HSE06 (partly with r²SCAN force constants) + T-matrix and Boltzmann transport gives interstitial copper in elemental silicon (Si) (charge +1, no free-carrier scattering, 1e20 defects/cm³) (remark: the same calculation in r2SCAN missed its lab check on dopants that give free carriers) a reduction of the lattice thermal conductivity at 300 K of 51 % and an added thermal resistivity at 300 K of 5.9 m K/kW.

PBEsol (partly with r²SCAN force constants) + T-matrix and Boltzmann transport predicts that a substitutional lead impurity at the carbon site in 4H-carborundum (4H polytype, hexagonal (h) C site, neutral, 1e20 defects/cm³, averaged over directions) (remark: the same calculation in r2SCAN missed its lab check; from a small supercell, whose images affect the defect strongly) has a reduction of the lattice thermal conductivity at 300 K of 73 % and an added thermal resistivity at 300 K of 6.2 m K/kW.

PBEsol (partly with r²SCAN force constants) + T-matrix and Boltzmann transport gives a substitutional beryllium impurity at the boron site in zinc blende boron monoarsenide (charge -1, no free-carrier scattering, 1e20 defects/cm³) (remark: the same calculation in r2SCAN missed its lab check on dopants that give free carriers) a reduction of the lattice thermal conductivity at 300 K of 77 % and an added thermal resistivity at 300 K of 2.7 m K/kW.

r²SCAN + T-matrix and Boltzmann transport predicts that a substitutional zirconium impurity at the boron site in boron nitride (BN) (F-43m) (charge +1, no free-carrier scattering, 1e20 defects/cm³) (remark: this method missed its lab check on dopants that give free carriers; the defect's scattering is probably a little low) has a reduction of the lattice thermal conductivity at 300 K of 67 % and an added thermal resistivity at 300 K of 2.5 m K/kW.

r²SCAN + T-matrix and Boltzmann transport predicts that interstitial hydrogen in magnesia (MgO) (charge +1, no free-carrier scattering, 1e20 defects/cm³) (remark: this method missed its lab check on dopants that give free carriers; the defect's scattering is probably a little low) has a reduction of the lattice thermal conductivity at 300 K of 21 % and an added thermal resistivity at 300 K of 4.8 m K/kW.

HSE06 (partly with r²SCAN force constants) + T-matrix and Boltzmann transport predicts that interstitial H in ZnInGaO4 (R3m) (ordered model, charge +1, no free-carrier scattering, 1e20 defects/cm³, averaged over directions) (remark: the same calculation in r2SCAN missed its lab check on dopants that give free carriers; the defect's scattering is probably a little low; the real, disordered material conducts heat much less well; probably a little high, from the phonon mesh; rough, as an atom is too loosely held to be harmonic) has a reduction of the lattice thermal conductivity at 300 K of 24 % and an added thermal resistivity at 300 K of 13 m K/kW.

HSE06 (partly with r²SCAN force constants) + T-matrix and Boltzmann transport predicts that a substitutional antimony impurity at the indium site in bixbyite indium sesquioxide (Ia-3) (S6-symmetric In site, charge +2, no free-carrier scattering, 1e20 defects/cm³) (remark: the same calculation in r2SCAN missed its lab check on dopants that give free carriers; the defect's scattering is probably a little low) has a reduction of the lattice thermal conductivity at 300 K of 4.4 % and an added thermal resistivity at 300 K of 3.6 m K/kW.

HSE06 (partly with r²SCAN force constants) + T-matrix and Boltzmann transport predicts that a substitutional magnesium impurity at the zirconium site in monoclinic zirconium oxide (charge -2, no free-carrier scattering, 1e20 defects/cm³, averaged over directions) (remark: the same calculation in r2SCAN missed its lab check on dopants that give free carriers; the defect's scattering is probably a little low; the host's anharmonic force constants fit less well than usual) has a reduction of the lattice thermal conductivity at 300 K of 14 % and an added thermal resistivity at 300 K of 15 m K/kW.

r²SCAN + T-matrix and Boltzmann transport gives a substitutional titanium impurity at the indium site in indium(III) phosphide (InP) (charge +1, no free-carrier scattering, 1e20 defects/cm³) (remark: this method missed its lab check on dopants that give free carriers; the defect's scattering is probably a little low) a reduction of the lattice thermal conductivity at 300 K of 56 % and an added thermal resistivity at 300 K of 20 m K/kW.

PBEsol (partly with r²SCAN force constants) + T-matrix and Boltzmann transport predicts that a substitutional indium impurity at the aluminum site in zinc blende aluminium phosphide (F-43m) (neutral, 1e20 defects/cm³) (remark: the same calculation in r2SCAN missed its lab check) has a reduction of the lattice thermal conductivity at 300 K of 52 % and an added thermal resistivity at 300 K of 13 m K/kW.

PBEsol (partly with r²SCAN force constants) + T-matrix and Boltzmann transport predicts that a substitutional nitrogen impurity at the arsenic site in indium(III) arsenide (InAs) (neutral, 1e20 defects/cm³) (remark: the same calculation in r2SCAN missed its lab check; the host's gap nearly or wholly closes in this functional) has a reduction of the lattice thermal conductivity at 300 K of 24 % and an added thermal resistivity at 300 K of 15 m K/kW.

r²SCAN + T-matrix and Boltzmann transport predicts that a substitutional cobalt impurity at the aluminum site in aluminium nitride (AlN) (charge -1, 3 unpaired electrons, no free-carrier scattering, 1e20 defects/cm³, averaged over directions) (remark: this method missed its lab check on dopants that give free carriers; the defect's scattering is probably a little low; leaves out scattering by the defect's spin or reorientation) has a reduction of the lattice thermal conductivity at 300 K of 51 % and an added thermal resistivity at 300 K of 3.0 m K/kW.

r²SCAN + T-matrix and Boltzmann transport predicts that a substitutional antimony impurity at the gallium site in gallium(III) nitride (GaN) (neutral, 1e20 defects/cm³, averaged over directions) (remark: this method missed its lab check) has a reduction of the lattice thermal conductivity at 300 K of 64 % and an added thermal resistivity at 300 K of 7.3 m K/kW.

HSE06 (partly with r²SCAN force constants) + T-matrix and Boltzmann transport gives Nb on Ga's site in β-Ga2O3 (C2/m) (octahedral Ga site, charge +2, no free-carrier scattering, 1e20 defects/cm³, averaged over directions) (remark: the same calculation in r2SCAN missed its lab check on dopants that give free carriers; the defect's scattering is probably a little low; probably a little high, from the phonon mesh) a reduction of the lattice thermal conductivity at 300 K of 17 % and an added thermal resistivity at 300 K of 13 m K/kW.

HSE06 (partly with r²SCAN force constants) + T-matrix and Boltzmann transport gives interstitial magnesium in zinc blende Ge$_{0.5}$Si$_{0.5}$ (ordered model, charge +2, no free-carrier scattering, 1e20 defects/cm³) (remark: the same calculation in r2SCAN missed its lab check on dopants that give free carriers; the real, disordered material conducts heat much less well) a reduction of the lattice thermal conductivity at 300 K of 33 % and an added thermal resistivity at 300 K of 3.8 m K/kW.

HSE06 (partly with r²SCAN force constants) + T-matrix and Boltzmann transport predicts that interstitial hydrogen in zinc(II) oxide (ZnO) (charge +1, no free-carrier scattering, 1e20 defects/cm³, averaged over directions) (remark: the same calculation in r2SCAN missed its lab check on dopants that give free carriers; the defect's scattering is probably a little low; rough, as an atom is too loosely held to be harmonic) has a reduction of the lattice thermal conductivity at 300 K of 42 % and an added thermal resistivity at 300 K of 13 m K/kW.

PBEsol (partly with r²SCAN force constants) + T-matrix and Boltzmann transport gives interstitial hydrogen in carbon (C) (Fd-3m) (neutral, 1 unpaired electron, 1e20 defects/cm³) (remark: the same calculation in r2SCAN missed its lab check; leaves out scattering by the defect's spin or reorientation; from a small supercell, whose images affect the defect strongly) a reduction of the lattice thermal conductivity at 300 K of 48 % and an added thermal resistivity at 300 K of 0.40 m K/kW.

r²SCAN + T-matrix and Boltzmann transport gives a substitutional tungsten impurity at the boron site in zinc blende boron monophosphide (F-43m) (charge -1, no free-carrier scattering, 1e20 defects/cm³) (remark: this method missed its lab check on dopants that give free carriers) a reduction of the lattice thermal conductivity at 300 K of 77 % and an added thermal resistivity at 300 K of 7.0 m K/kW.

r²SCAN + T-matrix and Boltzmann transport gives a substitutional sulfur impurity at the arsenic site in aluminium arsenide (AlAs) (charge +1, no free-carrier scattering, 1e20 defects/cm³) (remark: this method missed its lab check on dopants that give free carriers; the defect's scattering is probably a little low) a reduction of the lattice thermal conductivity at 300 K of 39 % and an added thermal resistivity at 300 K of 6.3 m K/kW.

PBEsol (partly with r²SCAN force constants) + T-matrix and Boltzmann transport gives a substitutional phosphorus impurity at the antimony site in aluminium antimonide (AlSb) (neutral, 1e20 defects/cm³) (remark: the same calculation in r2SCAN missed its lab check) a reduction of the lattice thermal conductivity at 300 K of 37 % and an added thermal resistivity at 300 K of 14 m K/kW.

PBEsol (partly with r²SCAN force constants) + T-matrix and Boltzmann transport predicts that substitutional phosphorus in germanium (Ge) (charge +1, no free-carrier scattering, 1e20 defects/cm³) (remark: the same calculation in r2SCAN missed its lab check on dopants that give free carriers; the host's gap nearly or wholly closes in this functional) has a reduction of the lattice thermal conductivity at 300 K of 11 % and an added thermal resistivity at 300 K of 2.5 m K/kW.

HSE06 (partly with r²SCAN force constants) + T-matrix and Boltzmann transport gives a substitutional antimony impurity at the aluminum site in alpha-aluminium oxide (R-3c) (charge +2, no free-carrier scattering, 1e20 defects/cm³, averaged over directions) (remark: the same calculation in r2SCAN missed its lab check on dopants that give free carriers; the defect's scattering is probably a little low) a reduction of the lattice thermal conductivity at 300 K of 27 % and an added thermal resistivity at 300 K of 9.7 m K/kW.

r²SCAN + T-matrix and Boltzmann transport gives a substitutional antimony impurity at the silicon site in beta-trisilicon tetranitride (P6$_3$/m) (charge -1, Sb relaxed off the site, like an interstitial beside a vacancy, no free-carrier scattering, 1e20 defects/cm³, averaged over directions) (remark: this method missed its lab check on dopants that give free carriers; the defect's scattering is probably a little low; this method makes the pure crystal's conductivity far too high; a defect's relative effect may be much too large) a reduction of the lattice thermal conductivity at 300 K of 69 %.

PBEsol (partly with r²SCAN force constants) + T-matrix and Boltzmann transport gives interstitial iron in gallium(III) arsenide (GaAs) (neutral, 2 unpaired electrons, 1e20 defects/cm³) (remark: the same calculation in r2SCAN missed its lab check; leaves out scattering by the defect's spin or reorientation) a reduction of the lattice thermal conductivity at 300 K of 39 % and an added thermal resistivity at 300 K of 18 m K/kW.

HSE06 (partly with r²SCAN force constants) + T-matrix and Boltzmann transport gives a substitutional phosphorus impurity at the tin site in rutile stannic oxide (charge +1, no free-carrier scattering, 1e20 defects/cm³, averaged over directions) (remark: the same calculation in r2SCAN missed its lab check on dopants that give free carriers; the defect's scattering is probably a little low) a reduction of the lattice thermal conductivity at 300 K of 24 % and an added thermal resistivity at 300 K of 6.6 m K/kW.

PBEsol (partly with r²SCAN force constants) + T-matrix and Boltzmann transport gives a substitutional tungsten impurity at the gallium site in gallium(III) phosphide (GaP) (charge +1, 2 unpaired electrons, no free-carrier scattering, 1e20 defects/cm³) (remark: the same calculation in r2SCAN missed its lab check on dopants that give free carriers; the defect's scattering is probably a little low; leaves out scattering by the defect's spin or reorientation; from a small supercell, whose images affect the defect strongly) a reduction of the lattice thermal conductivity at 300 K of 66 % and an added thermal resistivity at 300 K of 20 m K/kW.

PBEsol (partly with r²SCAN force constants) + T-matrix and Boltzmann transport predicts that a substitutional tin impurity at the hafnium site in monoclinic hafnium dioxide (charge -2, no free-carrier scattering, 1e20 defects/cm³, averaged over directions) (remark: the same calculation in r2SCAN missed its lab check on dopants that give free carriers; the defect's scattering is probably a little low; the host's anharmonic force constants fit less well than usual) has a reduction of the lattice thermal conductivity at 300 K of 16 % and an added thermal resistivity at 300 K of 15 m K/kW.